DFT results

CeB6 (Pm-3m) (no spin) was studied in r²SCAN, where its density equals 4.90 g/cm³, its cohesive energy equals 6.43 eV/atom and its states at Fermi level equals 0.79 per eV per atom. As measured, CeB6 (D2_1, Pm-3m) has a density of 4.801 g/cm³.
Within r²SCAN, BaAg2O4 (Fmmm) is found to have a density of 5.73 g/cm³, an energy above competing phases of 85 meV/atom and a cohesive energy of 3.72 eV/atom.
SF₂ (P4₁2₁2) was studied in r2SCAN+D4, where its density equals 2.16 g/cm³ and its energy above competing phases equals 413 meV/atom.
Within r2SCAN+rVV10, Rb₃CuSnO₅ (P2₁/m) is found to have a density of 4.54 g/cm³, an energy above competing phases of 49 meV/atom and a cohesive energy of 3.94 eV/atom.
Within r²SCAN, K₂HgNiF₆ (Fm-3m) is found to have a density of 4.88 g/cm³, an energy above competing phases of 28 meV/atom and a cohesive energy of 3.59 eV/atom.
Within r2SCAN+D3, RbCH₄(HF₂) (Cmc2₁) is found to have a density of 2.37 g/cm³ and an energy above competing phases of 18 meV/atom.
Within r2SCAN+U, MnCrF₇ (Imma) is found to have a density of 3.43 g/cm³ and an energy above competing phases of 11 meV/atom.
ThCuAsO (P4/nmm) was studied in r2SCAN+rVV10, where its density equals 9.77 g/cm³, its energy above competing phases equals -69 meV/atom, its cohesive energy equals 6.24 eV/atom and its states at Fermi level equals 0.03 per eV per atom.
Within r²SCAN, ThZrN₂Se (P3m1) is found to have a density of 7.99 g/cm³ and a cohesive energy of 6.70 eV/atom.
layered perovskite K₂NiF₄ was studied in r2SCAN+U, where its density equals 3.37 g/cm³ and its energy above competing phases equals -7 meV/atom.
Within GGA-PBE, ScFe₂Ge₂ (Pbcm) is found to have a density of 6.98 g/cm³, an energy above competing phases of -34 meV/atom and a cohesive energy of 4.74 eV/atom.
VMnB (Pnma) was studied in r²SCAN, where its density equals 6.63 g/cm³, its energy above competing phases equals 130 meV/atom, its cohesive energy equals 5.18 eV/atom and its states at Fermi level equals 0.71 per eV per atom.
Within optB86b-vdW, Ca₃InGeI₅ (P3m1) is found to have a density of 4.23 g/cm³ and an energy above competing phases of 68 meV/atom.
Within r2SCAN+rVV10, Tb₂BeS₄ (Pm) is found to have a density of 4.74 g/cm³ and an energy above competing phases of 177 meV/atom.
Within GGA-PBEsol, ordered Hf₁.₅Ti₀.₅Te (C2/m) is found to have a density of 10.42 g/cm³ and a states at Fermi level of 0.74 per eV per atom.
Ti₆BeAs₂ (P-62m) was studied in r²SCAN, where its density equals 5.36 g/cm³, its cohesive energy equals 4.90 eV/atom and its states at Fermi level equals 0.503 per eV per atom.